Relaxed structures from a DFT study of acetylacetone (enol) adsorbed on Pt(111), with a quarter layer of O in fcc hollows (2×2)

They can include metastable forms and reference structures, such as a clean host or a free molecule. Learned potentials proposed many of the starting structures, and made any amorphous part.

A slab (C5H8O6Pt64), relaxed in r2SCAN+rVV10 with the first 32 atoms held:
83
Lattice="11.1024 0 0 -5.5512 9.615 0 0 0 29" pbc="T T F"
Pt 0 1.603 5
Pt 2.776 1.603 5
Pt 5.551 1.603 5
Pt 8.327 1.603 5
Pt -1.388 4.006 5
Pt 1.388 4.006 5
Pt 4.163 4.006 5
Pt 6.939 4.006 5
Pt -2.776 6.41 5
Pt 0 6.41 5
Pt 2.776 6.41 5
Pt 5.551 6.41 5
Pt -4.163 8.814 5
Pt -1.388 8.814 5
Pt 1.388 8.814 5
Pt 4.163 8.814 5
Pt 1.388 0.801 7.266
Pt 4.163 0.801 7.266
Pt 6.939 0.801 7.266
Pt 9.715 0.801 7.266
Pt 0 3.205 7.266
Pt 2.776 3.205 7.266
Pt 5.551 3.205 7.266
Pt 8.327 3.205 7.266
Pt -1.388 5.609 7.266
Pt 1.388 5.609 7.266
Pt 4.163 5.609 7.266
Pt 6.939 5.609 7.266
Pt -2.776 8.012 7.266
Pt 0 8.012 7.266
Pt 2.776 8.012 7.266
Pt 5.551 8.012 7.266
Pt -1.331 2.373 9.521
Pt 4.201 2.364 9.49
Pt -2.74 4.783 9.507
Pt 0.037 4.785 9.499
Pt 2.811 4.772 9.495
Pt 5.604 4.782 9.488
Pt -4.118 7.21 9.518
Pt 1.424 7.184 9.495
Pt -5.512 9.608 9.541
Pt -2.751 9.578 9.517
Pt 0.034 9.595 9.501
Pt 2.839 9.579 9.529
Pt 1.43 2.377 9.623
Pt 6.957 2.39 9.568
Pt -1.344 7.182 9.614
Pt 4.211 7.164 9.598
Pt 4.236 3.957 11.728
Pt 1.449 8.79 11.747
Pt 2.796 1.608 11.798
Pt 8.395 1.567 11.793
Pt 1.445 3.908 11.829
Pt -1.334 3.95 11.761
Pt 2.882 6.402 11.809
Pt 5.556 6.375 11.788
Pt -4.114 8.784 11.813
Pt 5.691 1.601 11.86
Pt 7.007 3.88 11.865
Pt -2.663 6.39 11.86
Pt 0.013 6.396 11.851
Pt -1.319 8.717 11.858
Pt 4.186 8.822 11.863
Pt 0.008 1.579 11.988
O 4.231 0.764 12.981
O 1.465 5.572 12.991
O 6.995 5.566 12.983
O 4.454 8.664 13.844
O -4.322 8.902 13.958
C -0.191 1.284 14.052
H 1.844 0.008 14.277
H 9.917 1.659 14.313
C 5.429 9.408 14.407
H -0.228 3.939 14.557
C 0.885 2.096 14.694
O 2 1.614 14.896
C 0.541 3.471 15.175
H 1.427 4.1 15.223
C 5.379 9.155 15.91
H 5.406 8.079 16.075
H 0.133 3.364 16.188
H 4.444 9.553 16.306
H 0.671 0.006 16.417

A slab (C5H8O6Pt64), relaxed in r2SCAN+rVV10 with the first 32 atoms held:
83
Lattice="11.1024 0 0 -5.5512 9.615 0 0 0 29" pbc="T T F"
Pt 0 1.603 5
Pt 2.776 1.603 5
Pt 5.551 1.603 5
Pt 8.327 1.603 5
Pt -1.388 4.006 5
Pt 1.388 4.006 5
Pt 4.163 4.006 5
Pt 6.939 4.006 5
Pt -2.776 6.41 5
Pt 0 6.41 5
Pt 2.776 6.41 5
Pt 5.551 6.41 5
Pt -4.163 8.814 5
Pt -1.388 8.814 5
Pt 1.388 8.814 5
Pt 4.163 8.814 5
Pt 1.388 0.801 7.266
Pt 4.163 0.801 7.266
Pt 6.939 0.801 7.266
Pt 9.715 0.801 7.266
Pt 0 3.205 7.266
Pt 2.776 3.205 7.266
Pt 5.551 3.205 7.266
Pt 8.327 3.205 7.266
Pt -1.388 5.609 7.266
Pt 1.388 5.609 7.266
Pt 4.163 5.609 7.266
Pt 6.939 5.609 7.266
Pt -2.776 8.012 7.266
Pt 0 8.012 7.266
Pt 2.776 8.012 7.266
Pt 5.551 8.012 7.266
Pt 4.211 2.368 9.49
Pt 9.722 2.374 9.508
Pt -2.739 4.796 9.51
Pt 0.044 4.793 9.493
Pt 2.807 4.796 9.498
Pt 5.594 4.782 9.491
Pt -4.117 7.189 9.497
Pt 1.43 7.214 9.529
Pt -5.531 9.592 9.507
Pt -2.724 9.595 9.487
Pt 2.8 9.591 9.543
Pt 1.453 2.404 9.556
Pt 6.965 2.39 9.618
Pt -1.34 7.186 9.618
Pt 4.207 7.178 9.62
Pt 0.062 9.578 9.551
Pt -1.32 3.975 11.747
Pt 4.208 3.966 11.73
Pt -4.101 8.79 11.734
Pt 0.039 1.567 11.767
Pt 2.732 1.61 11.825
Pt 5.634 1.616 11.821
Pt 6.985 3.919 11.841
Pt 0.021 6.408 11.846
Pt 2.885 6.387 11.813
Pt 5.567 6.397 11.811
Pt 8.425 1.584 11.875
Pt 1.415 3.884 11.868
Pt -2.662 6.413 11.878
Pt -1.339 8.733 11.851
Pt 4.253 8.799 11.85
Pt 1.477 8.796 11.959
O 4.17 0.787 12.969
O 1.46 5.556 12.995
O 7.001 5.579 13.004
O 4.272 9.043 13.836
O 8.491 1.339 14.004
C 1.857 8.762 14.038
H 7.561 1.516 14.343
H 1.982 7.704 14.284
C 3.146 9.515 14.41
H -0.456 7.486 14.603
C 0.66 9.33 14.723
O 6.139 0.922 14.964
C -0.402 8.394 15.206
H -1.366 8.897 15.238
C 3.4 9.54 15.914
H 9.886 0.455 16.093
H -0.13 8.1 16.226
H 3.499 8.516 16.273
H 8.144 0.425 16.447

A slab (C5H8O6Pt64), relaxed in r2SCAN+rVV10 with the first 32 atoms held:
83
Lattice="11.1024 0 0 -5.5512 9.615 0 0 0 29" pbc="T T F"
Pt 0 1.603 5
Pt 2.776 1.603 5
Pt 5.551 1.603 5
Pt 8.327 1.603 5
Pt -1.388 4.006 5
Pt 1.388 4.006 5
Pt 4.163 4.006 5
Pt 6.939 4.006 5
Pt -2.776 6.41 5
Pt 0 6.41 5
Pt 2.776 6.41 5
Pt 5.551 6.41 5
Pt -4.163 8.814 5
Pt -1.388 8.814 5
Pt 1.388 8.814 5
Pt 4.163 8.814 5
Pt 1.388 0.801 7.266
Pt 4.163 0.801 7.266
Pt 6.939 0.801 7.266
Pt 9.715 0.801 7.266
Pt 0 3.205 7.266
Pt 2.776 3.205 7.266
Pt 5.551 3.205 7.266
Pt 8.327 3.205 7.266
Pt -1.388 5.609 7.266
Pt 1.388 5.609 7.266
Pt 4.163 5.609 7.266
Pt 6.939 5.609 7.266
Pt -2.776 8.012 7.266
Pt 0 8.012 7.266
Pt 2.776 8.012 7.266
Pt 5.551 8.012 7.266
Pt -1.351 2.377 9.493
Pt 4.207 2.376 9.495
Pt -2.744 4.789 9.51
Pt 0.043 4.785 9.5
Pt 2.81 4.789 9.51
Pt 5.598 4.787 9.497
Pt -4.119 7.188 9.509
Pt 1.431 7.183 9.501
Pt -5.511 9.59 9.514
Pt -2.733 9.587 9.503
Pt 0.033 9.595 9.508
Pt 2.82 9.594 9.495
Pt 1.431 2.382 9.609
Pt 6.98 2.382 9.616
Pt -1.339 7.18 9.619
Pt 4.207 7.182 9.619
Pt -1.325 3.968 11.739
Pt 4.226 3.972 11.735
Pt 1.453 8.777 11.734
Pt 0.103 1.604 11.842
Pt 2.789 1.602 11.826
Pt 8.329 1.602 11.843
Pt 5.559 6.4 11.846
Pt -4.095 8.773 11.778
Pt 5.661 1.603 11.869
Pt 1.445 3.914 11.865
Pt 6.993 3.914 11.873
Pt -2.66 6.403 11.873
Pt 0.013 6.4 11.857
Pt 2.884 6.407 11.876
Pt -1.323 8.712 11.861
Pt 4.215 8.72 11.858
O 4.221 0.759 12.988
O 9.77 0.772 12.99
O 1.45 5.568 13.012
O 7.001 5.576 13.007
H 5.055 7.416 14.416
H 2.075 0.346 14.456
O -3.838 8.986 14.465
O 1.964 1.806 14.714
H -0.459 3.412 14.715
C -4.96 9.063 15.173
C 0.847 1.859 15.287
C 5.443 7.776 15.378
C 0.222 3.192 15.548
C 0.143 0.662 15.628
H 0.982 3.97 15.568
H 6.145 7.019 15.732
H 4.612 7.88 16.072
H 10.312 0.715 16.169
H -0.369 3.196 16.464

A slab (O4Pt64), relaxed in r2SCAN+rVV10 with the first 32 atoms held:
68
Lattice="11.1024 0 0 -5.5512 9.615 0 0 0 25" pbc="T T F"
Pt 0 1.603 5
Pt 2.776 1.603 5
Pt 5.551 1.603 5
Pt 8.327 1.603 5
Pt -1.388 4.006 5
Pt 1.388 4.006 5
Pt 4.163 4.006 5
Pt 6.939 4.006 5
Pt -2.776 6.41 5
Pt 0 6.41 5
Pt 2.776 6.41 5
Pt 5.551 6.41 5
Pt -4.163 8.814 5
Pt -1.388 8.814 5
Pt 1.388 8.814 5
Pt 4.163 8.814 5
Pt 1.388 0.801 7.266
Pt 4.163 0.801 7.266
Pt 6.939 0.801 7.266
Pt 9.715 0.801 7.266
Pt 0 3.205 7.266
Pt 2.776 3.205 7.266
Pt 5.551 3.205 7.266
Pt 8.327 3.205 7.266
Pt -1.388 5.609 7.266
Pt 1.388 5.609 7.266
Pt 4.163 5.609 7.266
Pt 6.939 5.609 7.266
Pt -2.776 8.012 7.266
Pt 0 8.012 7.266
Pt 2.776 8.012 7.266
Pt 5.551 8.012 7.266
Pt -1.356 2.382 9.482
Pt 4.194 2.363 9.501
Pt -2.747 4.789 9.508
Pt 0.037 4.784 9.507
Pt 2.805 4.785 9.51
Pt 5.593 4.804 9.538
Pt -4.138 7.181 9.524
Pt 1.421 7.187 9.499
Pt -5.518 9.586 9.501
Pt -2.765 9.566 9.547
Pt 0.028 9.599 9.5
Pt 2.84 9.579 9.522
Pt 1.457 2.39 9.575
Pt 6.941 2.389 9.569
Pt -1.344 7.188 9.604
Pt 4.198 7.157 9.594
Pt 4.196 3.916 11.735
Pt 1.426 8.803 11.748
Pt 0.002 1.574 11.781
Pt 8.39 1.579 11.795
Pt -1.332 3.947 11.76
Pt 7.023 3.863 11.849
Pt -2.661 6.402 11.847
Pt 2.856 6.418 11.819
Pt -4.06 8.821 11.793
Pt 2.747 1.609 11.861
Pt 5.674 1.609 11.869
Pt 1.413 3.88 11.869
Pt 5.495 6.286 11.917
Pt -0.003 6.398 11.861
Pt -1.311 8.72 11.864
Pt 4.111 8.891 11.857
O 4.226 0.773 12.984
O 7.056 5.513 12.99
O 1.443 5.563 12.978
O 5.586 8.063 12.953

A slab (C5H8O6Pt64), relaxed in rev-vdW-DF2 with the first 32 atoms held:
83
Lattice="11.1835 0 0 -5.5917 9.6852 0 0 0 29.2117" pbc="T T F"
Pt 0 1.615 5.037
Pt 2.796 1.615 5.037
Pt 5.591 1.615 5.037
Pt 8.388 1.615 5.037
Pt -1.398 4.035 5.037
Pt 1.398 4.035 5.037
Pt 4.193 4.035 5.037
Pt 6.99 4.035 5.037
Pt -2.796 6.457 5.037
Pt 0 6.457 5.037
Pt 2.796 6.457 5.037
Pt 5.592 6.457 5.037
Pt -4.193 8.878 5.037
Pt -1.398 8.878 5.037
Pt 1.398 8.878 5.037
Pt 4.193 8.878 5.037
Pt 1.398 0.807 7.319
Pt 4.193 0.807 7.319
Pt 6.99 0.807 7.319
Pt 9.786 0.807 7.319
Pt 0 3.228 7.319
Pt 2.796 3.228 7.319
Pt 5.592 3.228 7.319
Pt 8.388 3.228 7.319
Pt -1.398 5.65 7.319
Pt 1.398 5.65 7.319
Pt 4.193 5.65 7.319
Pt 6.99 5.65 7.319
Pt -2.796 8.07 7.319
Pt 0 8.07 7.319
Pt 2.796 8.07 7.319
Pt 5.592 8.07 7.319
Pt -1.349 2.394 9.588
Pt 4.223 2.387 9.557
Pt 7.001 2.413 9.636
Pt -2.768 4.823 9.574
Pt 0.028 4.825 9.566
Pt 2.823 4.812 9.561
Pt 5.637 4.822 9.555
Pt 1.426 7.241 9.562
Pt -4.156 7.266 9.586
Pt -5.56 9.681 9.61
Pt -2.778 9.653 9.583
Pt 0.026 9.67 9.568
Pt 2.852 9.654 9.594
Pt 1.429 2.399 9.688
Pt -1.363 7.24 9.683
Pt 4.233 7.223 9.663
Pt -1.355 3.983 11.839
Pt 4.255 3.993 11.808
Pt 1.449 8.862 11.826
Pt 2.807 1.626 11.876
Pt 5.718 1.619 11.94
Pt 8.443 1.585 11.871
Pt 1.444 3.944 11.906
Pt 7.046 3.918 11.945
Pt -2.694 6.443 11.942
Pt 0.003 6.448 11.933
Pt 5.586 6.427 11.87
Pt 2.89 6.452 11.889
Pt -1.34 8.789 11.939
Pt -4.156 8.856 11.895
Pt 4.204 8.89 11.939
Pt 0 1.596 12.07
O 4.252 0.775 13.076
O 1.466 5.616 13.085
O 7.037 5.614 13.08
O 4.474 8.732 13.936
C -0.21 1.292 14.15
O -4.368 8.977 14.064
H 1.836 0.033 14.387
H 9.97 1.669 14.404
C 5.451 9.481 14.505
H -0.272 3.95 14.687
C 0.864 2.107 14.803
O 1.986 1.62 15.012
C 0.514 3.481 15.296
H 1.402 4.122 15.336
C 5.388 9.224 16.013
H 5.414 8.139 16.179
H 0.119 3.368 16.322
H 4.443 9.623 16.407
H 0.641 0.006 16.534

A slab (C5H8O6Pt64), relaxed in vdW-DF2 with the first 32 atoms held:
83
Lattice="11.6431 0 0 -5.8215 10.0832 0 0 0 30.4123" pbc="T T F"
Pt 0 1.681 5.244
Pt 2.911 1.681 5.244
Pt 5.821 1.681 5.244
Pt 8.732 1.681 5.244
Pt -1.456 4.201 5.244
Pt 1.456 4.201 5.244
Pt 4.366 4.201 5.244
Pt 7.277 4.201 5.244
Pt -2.911 6.722 5.244
Pt 0 6.722 5.244
Pt 2.911 6.722 5.244
Pt 5.821 6.722 5.244
Pt -4.366 9.243 5.244
Pt -1.456 9.243 5.244
Pt 1.456 9.243 5.244
Pt 4.366 9.243 5.244
Pt 1.456 0.84 7.62
Pt 4.366 0.84 7.62
Pt 7.277 0.84 7.62
Pt 10.188 0.84 7.62
Pt 0 3.361 7.62
Pt 2.911 3.361 7.62
Pt 5.821 3.361 7.62
Pt 8.732 3.361 7.62
Pt -1.456 5.882 7.62
Pt 1.456 5.882 7.62
Pt 4.366 5.882 7.62
Pt 7.277 5.882 7.62
Pt -2.911 8.402 7.62
Pt 0 8.402 7.62
Pt 2.911 8.402 7.62
Pt 5.821 8.402 7.62
Pt 4.402 2.474 9.942
Pt 5.881 5.021 9.941
Pt -1.389 2.49 9.981
Pt 7.3 2.503 10.021
Pt -2.88 5.021 9.971
Pt 0.037 5.026 9.957
Pt 2.946 5.005 9.951
Pt 1.489 7.53 9.957
Pt -4.314 7.562 9.981
Pt -2.884 10.038 9.981
Pt 2.985 10.038 9.995
Pt -5.776 10.078 10.002
Pt 0.029 10.065 9.964
Pt 1.485 2.487 10.091
Pt -1.404 7.529 10.075
Pt 4.416 7.524 10.061
Pt 4.463 4.139 12.278
Pt -1.402 4.152 12.326
Pt 1.507 9.213 12.311
Pt 2.911 1.712 12.363
Pt 8.808 1.65 12.353
Pt 1.519 4.068 12.398
Pt 3.055 6.731 12.397
Pt 5.794 6.693 12.357
Pt -4.293 9.205 12.368
Pt 4.385 9.282 12.44
Pt 6.018 1.688 12.478
Pt 7.363 4.022 12.485
Pt -2.749 6.715 12.477
Pt -0.013 6.72 12.486
Pt -1.375 9.094 12.481
Pt -0.002 1.663 12.623
O 4.432 0.804 13.493
O 1.551 5.827 13.521
O 7.331 5.84 13.496
O 4.688 9.144 14.495
O -4.578 9.329 14.626
C -0.198 1.312 14.756
H 10.446 1.681 14.994
H -3.932 10.002 14.966
C 5.668 9.881 15.088
H -0.312 3.978 15.315
C 0.869 2.145 15.428
O 1.999 1.686 15.648
C 0.494 3.538 15.906
H 1.367 4.189 15.897
C 5.609 9.589 16.603
H 5.618 8.509 16.745
H 0.142 3.448 16.94
H 4.68 9.993 17.008
H -5.185 10.029 17.125

A slab (O4Pt64), relaxed in vdW-DF2 with the first 32 atoms held:
68
Lattice="11.6431 0 0 -5.8215 10.0832 0 0 0 30.4123" pbc="T T F"
Pt 0 1.681 5.244
Pt 2.911 1.681 5.244
Pt 5.821 1.681 5.244
Pt 8.732 1.681 5.244
Pt -1.456 4.201 5.244
Pt 1.456 4.201 5.244
Pt 4.366 4.201 5.244
Pt 7.277 4.201 5.244
Pt -2.911 6.722 5.244
Pt 0 6.722 5.244
Pt 2.911 6.722 5.244
Pt 5.821 6.722 5.244
Pt -4.366 9.243 5.244
Pt -1.456 9.243 5.244
Pt 1.456 9.243 5.244
Pt 4.366 9.243 5.244
Pt 1.456 0.84 7.62
Pt 4.366 0.84 7.62
Pt 7.277 0.84 7.62
Pt 10.188 0.84 7.62
Pt 0 3.361 7.62
Pt 2.911 3.361 7.62
Pt 5.821 3.361 7.62
Pt 8.732 3.361 7.62
Pt -1.456 5.882 7.62
Pt 1.456 5.882 7.62
Pt 4.366 5.882 7.62
Pt 7.277 5.882 7.62
Pt -2.911 8.402 7.62
Pt 0 8.402 7.62
Pt 2.911 8.402 7.62
Pt 5.821 8.402 7.62
Pt -1.424 2.499 9.926
Pt 1.526 2.496 10.031
Pt 4.384 2.464 9.956
Pt 7.27 2.511 10.03
Pt -2.899 5.028 9.964
Pt 0.044 5.023 9.969
Pt 2.938 5.017 9.979
Pt 5.845 5.042 10.019
Pt 1.471 7.535 9.954
Pt 7.271 7.512 10.008
Pt -2.91 10.023 10.016
Pt 2.967 10.041 9.971
Pt 5.847 10.029 9.959
Pt 0.01 10.07 9.962
Pt -1.429 7.535 10.056
Pt 4.394 7.505 10.074
Pt 0.001 1.623 12.33
Pt 4.408 4.027 12.291
Pt -1.391 4.128 12.31
Pt 1.472 9.244 12.302
Pt 8.812 1.647 12.358
Pt 7.393 4.022 12.449
Pt -2.801 6.737 12.418
Pt 2.983 6.758 12.363
Pt -4.25 9.21 12.359
Pt 2.82 1.666 12.501
Pt 6.005 1.704 12.505
Pt 1.475 4.008 12.492
Pt -0.065 6.701 12.49
Pt -1.375 9.093 12.469
Pt 4.272 9.33 12.467
Pt 5.585 6.433 12.798
O 4.437 0.793 13.504
O 1.51 5.83 13.494
O 5.843 8.419 13.474
O 7.419 5.771 13.552
